formula  space group  case  theory  remark  net moment [μB per atom]
GeNi3Rh4(100) surface  I4/mmm  film thickness 5.7 Å  HSE06 hybrid DFT  -  0.8
GdPdTl(10-10) surface  P-62m  film thickness 13.3 Å  HSE06 hybrid DFT  -  2.5
Al6FeSi2(10-10) surface  P-62m  film thickness 5.8 Å  DFT (PBEsol)  -  0.1
CoNi2  -  (001)-oriented film, parent-cubic {111} orientation, with a thickness of about 12 Å  r2SCAN meta-GGA  -  1.1
I4LiMnNa  I-4  -  r2SCAN meta-GGA  -  0.7
HoCu2In  Fm-3m  -  r2SCAN meta-GGA  -  0.9
CrPt  P4/mmm  -  DFT (PBEsol)  not the ground state  0.4
LaO6OsRa2  Fm-3m  -  TM  not the ground state  0.3
Co  -  (0001)-oriented film, slab thickness of about 10 Å  PBEsol+SOC  -  1.6
inverse Heusler CoGaMn2(110) surface  F-43m  film thickness 4.0 Å  HSE06 hybrid DFT  -  2.5
VRuCoGa  P4mm  (110) surface, 4.2 Å film  DFT (PBEsol)  -  0.0
AlFe2  I41/amd  -  DFT-LDA  -  1.4